DFT results

HSE06 hybrid DFT predicts that Al on Mg's site in MgScGaO4 in Imma has a (1+/0) CTL above the VBM of 4.73 eV and a (1+/0) CTL below the CBM of 0.04 eV. r2SCAN meta-GGA gives a lanthanum-on-hafnium substitution (LaHf) in HfSiO4 in I4_1/amd a (1+/0) CTL above the VBM of -0.12 eV and a (0/1−) CTL above the VBM of 0.12 eV. HSE06 hybrid DFT predicts that a magnesium-on-aluminum substitution (MgAl) in AlGa2N3 in Imm2 (remark: further charges may be stable) has a (0/1−) CTL above the VBM of 0.57 eV and a (0/1−) CTL below the CBM of 3.20 eV. r2SCAN+rVV10 with HSE06 band edges gives a carbon-on-arsenic substitution (CAs) in Al2CaBa2As4 in C2/m (site 4i at 0.21 0 0.18) a (0/1−) CTL above the VBM of 0.04 eV and a (0/1−) CTL below the CBM of 0.80 eV. r2SCAN with HSE06 band edges gives an aluminum-site vacancy (VAl) in ordered Ga0.875Al0.125As in F-43m a (2−/3−) CTL above the VBM of 0.75 eV and a (2−/3−) CTL below the CBM of 0.71 eV. r2SCAN with HSE06 band edges predicts that a nitrogen-on-oxygen substitution (NO) in RhBa4SbO8 in Cmmm (site 8o at 0.25 0 0.26) has a (1+/0) CTL above the VBM of 0.97 eV, a (1+/0) CTL below the CBM of 0.87 eV, a (0/1−) CTL above the VBM of 1.60 eV and a (0/1−) CTL below the CBM of 0.24 eV. HSE06 hybrid DFT predicts that an yttrium-site vacancy (VY) in Y2CaS4 in Pnma (site 4c at 0.39 0.25 0.92) has a (1−/3−) CTL above the VBM of 1.17 eV and a (1−/3−) CTL below the CBM of 1.29 eV. HSE06 hybrid DFT gives a phosphorus-on-sulfur substitution (PS) in sulvanite-type TaCu3S4 in P-43m (remark: further charges may be stable) a (0/1−) CTL above the VBM of 0.91 eV and a (0/1−) CTL below the CBM of 2.01 eV. HSE06 hybrid DFT predicts that a nitrogen-on-oxygen substitution (NO) in C6H5K2NaO7 in P-1 (site 2i at 0.41 0.09 0.2) has a (1+/0) CTL above the VBM of 2.41 eV, a (1+/0) CTL below the CBM of 3.83 eV, a (0/1−) CTL above the VBM of 3.64 eV and a (0/1−) CTL below the CBM of 2.60 eV. HSE06 hybrid DFT predicts that an aluminum-on-silicon substitution (AlSi) in YSi3N5 in P2_12_12_1 (site 4a at 0.04 0.96 0.04) (remark: further charges may be stable) has a (0/1−) CTL above the VBM of 0.84 eV and a (0/1−) CTL below the CBM of 4.30 eV. HSE06 hybrid DFT gives Zn on the K site in K2Zn(H2P2O7)2·2H2O in P-1 a (1+/0) CTL above the VBM of 4.41 eV, a (1+/0) CTL below the CBM of 2.73 eV, a (0/1−) CTL above the VBM of 4.79 eV and a (0/1−) CTL below the CBM of 2.35 eV. HSE06 hybrid DFT predicts that an iron-on-calcium substitution (FeCa) in AgCaSb in Pnma has a (0/1−) CTL above the VBM of 0.15 eV and a (0/1−) CTL below the CBM of 0.27 eV.